Calculations on YPt5 (space group F-43m) with optPBE-vdW yield a D(E) averaged from about 0.2 eV below to about 0.2 eV above EF of 0.929 states/eV per atom.